Simulation summary

[r²SCAN+rVV10] RbMgMnCl6 (space group C2, monoclinic), (100)-oriented surface, 6.5 Å film: surface energy γ = 0.22 J/m^2
[LDA] NbRuN (space group P4/nmm, tetragonal): average DOS within approximately ±0.4 eV of the Fermi level = 0.704 states/eV per atom
[r²SCAN+rVV10] Mn2NiO8 (space group P-3), sheet, 3 layers: mean NN distance = 1.628 Å, vertical height h between the lowest and highest atoms = 20.11 Å, average layer-to-layer distance = 6.801 Å
[r²SCAN+rVV10] CoB2SnO6 (space group R-3): maximum site-projected spin moment = 2.682 μB
[sX-LDA] SrGeBr4 (space group C2, monoclinic), Ga_Ge, 1 in 6: theoretical width of the largest electronic gap close to E_F = 1.369 eV, theoretical E_LUMO − E_HOMO = 1.144 eV, net spin magnetic moment per cell = 1 μB, maximum site-projected spin moment = 0.396 μB
[r²SCAN+rVV10] La3Cu4Al4 (space group I-42m, tetragonal), Zn_Cu, 1 in 12: average DOS within approximately ±0.4 eV of the Fermi level = 0.497 states/eV per atom
[PBEsol] TaCoSi (space group Pnma, orthorhombic), Hf_Ta, 1 in 8: substitutional energy = -0.35 eV
[r²SCAN+D3(BJ)-ATM] HfTiNbPd (space group P4mm, tetragonal), (110)-oriented surface, 4.6 Å film: surface energy γ = 2.16 J/m^2